Computed values

Calculations on Cu3AlNi2 in P3m1 with r2SCAN yield a lowest zone-centre optic mode frequency (negative when imaginary) of 69.66 cm^-1.
Calculations on orthorhombic SiSe2 in Ibam, no. 72 with rVV10 (remark: doubtful: it relaxed to a cell whose proportions differ from the given one's by over 8%) yield a lowest zone-centre optic mode frequency (negative when imaginary) of 53.87 cm^-1.
Calculations on MAX-phase Mn2GaC with r2SCAN yield a lowest zone-centre optic mode frequency (negative when imaginary) of 88.49 cm^-1.
With MACE-MPA-0 (machine-learned potential), we obtain for tetragonal Y2HfP3 in I4/mmm, no. 139 a lowest zone-centre optic mode frequency (negative when imaginary) of 77.20 cm^-1.
Calculations on orthorhombic VRuPtPd in Pmmm, no. 47 with HSE06 yield a lowest zone-centre optic mode frequency (negative when imaginary) of 36.80 cm^-1.
Calculations on NbNiAl in F-43m with MACE-MPA-0 (machine-learned potential) yield a lowest zone-centre optic mode frequency (negative when imaginary) of 189.8 cm^-1.
Calculations on tetragonal Mo4Al3 in I4/mmm, no. 139 with PBEsol yield a lowest zone-centre optic mode frequency (negative when imaginary) of 109.9 cm^-1, a phonon-limited in-plane resistivity ρab at 300 K of 45.69 micro-ohm cm, a c-axis ρe-ph at 300 K of 123.9 micro-ohm cm, an electron-phonon coupling strength λ of 0.776 and an electronic mean free path ℓ at 300 K of 3.751 nm.
Calculations on Sn2Si5C in Cmm2 with PET-OMat-S (machine-learned potential) yield a lowest zone-centre optic mode frequency (negative when imaginary) of 72.95 cm^-1.
With HSE06, we obtain for monoclinic BaSnBiTaO6 in Cm, no. 8 a lowest zone-centre optic mode frequency (negative when imaginary) of 67.85 cm^-1.
With PBEsol, we obtain for orthorhombic SnZn4Te5 in Imm2, no. 44 a lowest zone-centre optic mode frequency (negative when imaginary) of 16.36 cm^-1.
Calculations on tetragonal TaRh in P4/mmm, no. 123 with PET-MAD-S 1.6 (machine-learned potential) yield a lowest zone-centre optic mode frequency (negative when imaginary) of 126.0 cm^-1.
With PET-OMat-S (machine-learned potential), we obtain for CuCoP in P4/nmm a lowest zone-centre optic mode frequency (negative when imaginary) of 70.26 cm^-1.
Calculations on trigonal IrCu2 in P-3m1, no. 164 with vdW-DF-C09 yield a lowest zone-centre optic mode frequency (negative when imaginary) of 89.78 cm^-1.
With PET-MAD-S 1.6 (machine-learned potential), we obtain for orthorhombic AlB2PAs2 in Imm2, no. 44 a lowest zone-centre optic mode frequency (negative when imaginary) of 149.3 cm^-1, an orientation-averaged phonon thermal conductivity at 300 K of 101.4 W/m-K and a direction-averaged lattice contribution to the thermal conductivity at 300 K with every element isotopically pure of 102.3 W/m-K.
With LDA, we obtain for L12 NbRh3 a lowest zone-centre optic mode frequency (negative when imaginary) of 162.8 cm^-1.
With BEEF-vdW, we obtain for orthorhombic VWRhPt in Pmmm, no. 47 a lowest zone-centre optic mode frequency (negative when imaginary) of 103.5 cm^-1.